Task: estimate the r²SCAN+rVV10 result for Pd₄Ag₇Au (space group P1).
Answer: bulk modulus 143 GPa

Task: estimate the G0W0 from r²SCAN result for LuBi₂O₄Cl (space group P4/mmm).
Answer: calculated band gap by G0W0 3.02 eV

Q: What does r²SCAN give for Pd₁₃Te₃ (space group Fd3̄m)?
A: The formation energy is -0.22 eV/atom.

Task: estimate the r²SCAN+rVV10 result for BaPb₂Cl₆ (space group P3̄1m).
Answer: formation energy -1.88 eV/atom

Q: What does HSE give for Mg₈Hg₃PdS₁₂ (space group P1)?
A: The calculated least direct gap is 1.61 eV.

Q: What does r²SCAN+rVV10 give for HgGa4Sb4Te (space group R3m)?
A: The volume is 29.6 Å³/atom.

Task: estimate the r²SCAN result for Rb₈Na₁₅AgSb₈Se₃₂ (space group I4̄).
Answer: hole mass in the heaviest direction 6.99 mₑ, holes' distance to the next band at their edge 0.38 eV, holes' least distance to the next band, among the states near their edge 0.38 eV and distance from the holes' edge to the other spin's 0.00 eV

Q: What does r²SCAN give for K2NiF4-type Ba₂RuO₄?
A: The calculated band gap is 0.00 eV.